First-principles data

| formula | case | functional | remark | In 1s XPS binding energy shift (initial-state approximation) referenced to the mean of all In sites in the defect-free film [eV] | defect-induced initial-state shift in the In 1s binding energy of the same atom [eV] |
|---|---|---|---|---|---|
| amorphous oxide of In and Ga in the atomic ratio 2:1 | In atom (bonded to 6 O; 3.93 Å from the defect) at interstitial H (charge +1; as a hydroxyl; nearest metals Ga at 2.5 Å, Ga at 2.6 Å, Ga at 2.6 Å, In at 2.8 Å and In at 2.9 Å) | DFT-r2SCAN | not checked against measurements; a learned potential made the glass; without the cell's charged background, about 0.2 eV higher per unit of positive charge; with the core hole its sign may differ | 0.09 | -0.05 |
| non-crystalline InGaZnO4 | In atom (bonded to 5 O; 2.92 Å from the defect) at interstitial H (charge +1; as a hydroxyl; nearest metals Zn at 2.4 Å, Ga at 2.5 Å, In at 2.8 Å, In at 2.9 Å and Zn at 2.9 Å) | DFT-r2SCAN | not checked against measurements; a learned potential made the glass; includes a lasting rearrangement of the glass; without the cell's charged background, about 0.2 eV higher per unit of positive charge; with the core hole its sign may differ | -0.19 | 0.14 |
| amorphous In-Zn oxide (In:Zn = 2:1) | In atom (bonded to 6 O; 2.95 Å from the defect) at interstitial H (charge -1; as a hydroxyl; nearest metals In at 2.5 Å, Zn at 2.6 Å, In at 2.7 Å, In at 2.9 Å and In at 2.9 Å) | DFT-r2SCAN | not checked against measurements; a learned potential made the glass; it may ionize in a larger cell; metals trap two of the electrons, and in HSE06 such forms are almost never as stable as charge +1; includes a lasting rearrangement of the glass; without the cell's charged background, about 0.2 eV higher per unit of positive charge; with the core hole its sign may differ | 0.32 | -0.13 |
| amorphous oxide of In and Zn in the atomic ratio 1:3 | In atom (bonded to 6 O; 3.36 Å from the defect) at interstitial H (charge +1; as a hydroxyl; nearest metals Zn at 2.5 Å, Zn at 2.5 Å, Zn at 2.6 Å, Zn at 2.6 Å and Zn at 2.6 Å) | DFT-r2SCAN | not checked against measurements; a learned potential made the glass; includes a lasting rearrangement of the glass; without the cell's charged background, about 0.2 eV higher per unit of positive charge; with the core hole its sign may differ | 0.00 | -0.02 |
| amorphous In-Zn oxide (In:Zn = 1:5) | In atom (bonded to 5 O; to 6 O without the defect; 3.34 Å from the defect) at interstitial H (charge -1; as a hydroxyl; nearest metals Zn at 2.4 Å, Zn at 2.5 Å, Zn at 2.5 Å, Zn at 2.5 Å and Zn at 2.6 Å) | DFT-r2SCAN | not checked against measurements; a learned potential made the glass; it may ionize in a larger cell; metals trap two of the electrons, and in HSE06 such forms are almost never as stable as charge +1; without the cell's charged background, about 0.2 eV higher per unit of positive charge; with the core hole its sign may differ | -0.07 | 0.12 |
| amorphous oxide of In and Zn in the atomic ratio 1:1 | In atom (neighbours O at 2.10, 2.21, 2.28, 2.37 and 2.45 Å; H at 1.84 Å; nearest metal In at 3.12 Å; 1.84 Å from the defect) at interstitial H (charge -1; as H on metal; nearest metals In at 1.8 Å, Zn at 1.9 Å, In at 2.5 Å, In at 2.8 Å and Zn at 2.8 Å) | DFT-r2SCAN | not checked against measurements; a learned potential made the glass; usually not the lowest form at this charge; without the cell's charged background, about 0.2 eV higher per unit of positive charge; with the core hole its sign may differ | 0.40 | 0.09 |
| a-InGaZnO (In:Ga:Zn = 3:1:2) | In atom (bonded to 6 O; 3.71 Å from the defect) at interstitial H (charge -1; as a hydroxyl; nearest metals Ga at 2.3 Å, In at 2.7 Å, In at 2.7 Å, Zn at 3.1 Å and In at 3.2 Å) | DFT-r2SCAN | not checked against measurements; a learned potential made the glass; metals trap two of the electrons, and in HSE06 such forms are almost never as stable as charge +1; includes a lasting rearrangement of the glass; without the cell's charged background, about 0.2 eV higher per unit of positive charge; with the core hole its sign may differ | -0.73 | -0.07 |
| a-InGaZnO (In:Ga:Zn = 2:1:1) | In atom (with a share of the trapped electrons; neighbours O at 2.13, 2.16, 2.17 and 2.39 Å; nearest metal Zn at 2.88 Å; 1.91 Å from the defect) at an O vacancy (charge 0; the missing O was bonded to 2 In and 2 Zn; nearest metals Zn at 1.6 Å, In at 1.9 Å, In at 2.2 Å, Zn at 2.4 Å and In at 3.5 Å) | DFT-r2SCAN | not checked against measurements; a learned potential made the glass; with the core hole its sign may differ | 0.71 | 0.67 |